Computed values

orthorhombic Rh5Al3 (space group Cmmm, No. 65), ε_biax = +2% in the (010) plane, all other strains zero
functional: HSE12
electronic DOS in a window of about ±0.2 eV centered on the Fermi energy: 0.297 states/eV per atom
E(ε) − E(0): 16.89 meV per atom
⟨σ∥⟩ (tension positive): 9.597 GPa

Sc4ZrNi5 (space group P4/mmm), +1.5% shear strain between [001] and [100]
functional: MS-B86bl
electronic DOS in a window of about ±0.2 eV centered on the Fermi energy: 0.773 states/eV per atom

VFeCoRh (space group Pmmm)
functional: PBEsol
electronic DOS in a window of about ±0.2 eV centered on the Fermi energy: 0.872 states/eV per atom
average Fermi velocity: 3.303 10⁵ m/s
DOS spin polarization near EF: -9.52 %
maximum local spin moment: 1.567 μB
magnetocrystalline anisotropy energy per unit volume (positive values favor an easy axis): -0.246 MJ/m³
orbital magnetic moment μL of the most magnetic species: 0.047 μB

ZrMoSe2Te2 (space group P2/m)
functional: r²SCAN+rVV10
electronic DOS in a window of about ±0.2 eV centered on the Fermi energy: 0.535 states/eV per atom
DOS spin polarization near EF: 35.17 %
VRH shear modulus G: 13.23 GPa
E_Hill: 28.22 GPa
maximum local spin moment: 1.278 μB
Hill-averaged Poisson ratio: 0.067

Fe2Al (space group P-3m1)
functional: PBEsol
electronic DOS in a window of about ±0.2 eV centered on the Fermi energy: 0.591 states/eV per atom
average Fermi velocity: 4.359 10⁵ m/s
DOS spin polarization near EF: -13.57 %
VRH shear modulus G: 82.73 GPa
E_Hill: 213.6 GPa
second-order elastic constant C11: 327.8 GPa

hexagonal MgZnGe (space group P63/mmc, No. 194)
functional: r2SCAN
electronic DOS in a window of about ±0.2 eV centered on the Fermi energy: 0.117 states/eV per atom

orthorhombic Mo2RhPt (space group Cmmm, No. 65)
functional: r2SCAN
electronic DOS in a window of about ±0.2 eV centered on the Fermi energy: 0.677 states/eV per atom
average Fermi velocity: 4.926 10⁵ m/s

orthorhombic Ru4Co2PdNi (space group Amm2, No. 38)
functional: N12
electronic DOS in a window of about ±0.2 eV centered on the Fermi energy: 1.401 states/eV per atom
DOS spin polarization near EF: -5.68 %
maximum local spin moment: 1.129 μB

monoclinic TiCo2NiSi4 (space group Pm, No. 6)
functional: PBEsol
electronic DOS in a window of about ±0.2 eV centered on the Fermi energy: 0.507 states/eV per atom

NbW5Mo (space group Fmm2), +2.25% biaxial strain in the (001) plane
functional: r²SCAN+SOC
electronic DOS in a window of about ±0.2 eV centered on the Fermi energy: 0.403 states/eV per atom

VC (space group P63/mmc), started as NiAs type
functional: vdW-DF
electronic DOS in a window of about ±0.2 eV centered on the Fermi energy: 0.791 states/eV per atom
average Fermi velocity: 2.534 10⁵ m/s

orthorhombic GdCu2 (space group Imma, No. 74), ε_biax = +3% in the (001) plane, all other strains zero
functional: r2SCAN
electronic DOS in a window of about ±0.2 eV centered on the Fermi energy: 0.671 states/eV per atom
DOS spin polarization near EF: 12.32 %
maximum local spin moment: 7.201 μB
E(ε) − E(0): 16.87 meV per atom
⟨σ∥⟩ (tension positive): 4.632 GPa

cubic Mo3Sb (space group Pm-3n, No. 223)
functional: r2SCAN
electronic DOS in a window of about ±0.2 eV centered on the Fermi energy: 0.661 states/eV per atom

monoclinic CrMnSe4 (space group C2/m, No. 12)
functional: rVV10
electronic DOS in a window of about ±0.2 eV centered on the Fermi energy: 0.393 states/eV per atom
DOS spin polarization near EF: 63.15 %
VRH shear modulus G: 20.47 GPa
E_Hill: 53.31 GPa
maximum local spin moment: 3.026 μB
Hill-averaged Poisson ratio: 0.302

orthorhombic Sr4AgCu3 (space group Pmm2, No. 25), under uniaxial strain of +1% in the [100] direction, other dimensions fixed
functional: r2SCAN
electronic DOS in a window of about ±0.2 eV centered on the Fermi energy: 0.541 states/eV per atom
E(ε) − E(0): 0.204 meV per atom
σ (uniaxial, tension positive): 0.423 GPa

SnZrSe2Te2 (space group C2/m)
functional: HSE06+D3(BJ)
electronic DOS in a window of about ±0.2 eV centered on the Fermi energy: 0.294 states/eV per atom

monoclinic SbTe2 (space group C2/m, No. 12), keeping the AsTe2 lattice
functional: PBEsol
electronic DOS in a window of about ±0.2 eV centered on the Fermi energy: 0.396 states/eV per atom

cubic NbAu2Zn (space group Fm-3m, No. 225)
functional: AM05
electronic DOS in a window of about ±0.2 eV centered on the Fermi energy: 0.622 states/eV per atom
average Fermi velocity: 4.217 10⁵ m/s

Sc3BiO (space group Pm-3m), on the lattice of Sc3InO
functional: WC
electronic DOS in a window of about ±0.2 eV centered on the Fermi energy: 1.122 states/eV per atom

TaW2Pt (space group Fm-3m)
functional: BEEF-vdW
electronic DOS in a window of about ±0.2 eV centered on the Fermi energy: 1.307 states/eV per atom
average Fermi velocity: 2.449 10⁵ m/s

cubic Ni7Ag (space group Fm-3m, No. 225)
functional: r2SCAN
electronic DOS in a window of about ±0.2 eV centered on the Fermi energy: 1.175 states/eV per atom
DOS spin polarization near EF: -78.70 %
maximum local spin moment: 0.823 μB

cubic LaAgZn2 (space group Fm-3m, No. 225)
functional: N12-SX
electronic DOS in a window of about ±0.2 eV centered on the Fermi energy: 0.321 states/eV per atom
average Fermi velocity: 5.537 10⁵ m/s

monoclinic CoFePdNi (space group P2/m, No. 10)
functional: PBEsol
electronic DOS in a window of about ±0.2 eV centered on the Fermi energy: 0.845 states/eV per atom
average Fermi velocity: 3.112 10⁵ m/s
DOS spin polarization near EF: -66.78 %
VRH shear modulus G: 103.0 GPa
E_Hill: 266.0 GPa
maximum local spin moment: 2.830 μB

hexagonal Ta2NbN3 (space group P-6, No. 174), (0001) plane strained biaxially by -0.75%
functional: r2SCAN
electronic DOS in a window of about ±0.2 eV centered on the Fermi energy: 0.093 states/eV per atom
E(ε) − E(0): 2.904 meV per atom
⟨σ∥⟩ (tension positive): -5.220 GPa

rhombohedral Ti3Ag3Pt2 (space group R-3m, No. 166)
functional: r2SCAN
electronic DOS in a window of about ±0.2 eV centered on the Fermi energy: 1.027 states/eV per atom

rhombohedral LiIr2AgO6 (space group R3, No. 146), uniaxially strained by +2% along [11-20]
functional: vdW-DF-cx
electronic DOS in a window of about ±0.2 eV centered on the Fermi energy: 0.642 states/eV per atom

orthorhombic Rh2NiCuAl4 (space group Amm2, No. 38)
functional: r²SCAN+rVV10
electronic DOS in a window of about ±0.2 eV centered on the Fermi energy: 0.364 states/eV per atom

cubic P (space group Pm-3m, No. 221), pressurized to 2.5 GPa
functional: r²SCAN+D3(BJ)
electronic DOS in a window of about ±0.2 eV centered on the Fermi energy: 0.283 states/eV per atom
average Fermi velocity: 16.72 10⁵ m/s

tetragonal V2N (space group P42/mnm, No. 136)
functional: mBEEF
electronic DOS in a window of about ±0.2 eV centered on the Fermi energy: 0.865 states/eV per atom

tetragonal ScTa2Sn4 (space group I4/mmm, No. 139)
functional: LDA
electronic DOS in a window of about ±0.2 eV centered on the Fermi energy: 0.719 states/eV per atom

monoclinic AgCu8 (space group C2/m, No. 12)
functional: MVS
remark: doubtful: the k-mesh, or the interpolation on it, may be too coarse
electronic DOS in a window of about ±0.2 eV centered on the Fermi energy: 0.296 states/eV per atom

tetragonal Sc2MnCdC (space group P4/mmm, No. 123), keeping the Sc2MnAuC lattice
functional: HSE06
remark: doubtful
electronic DOS in a window of about ±0.2 eV centered on the Fermi energy: 0.363 states/eV per atom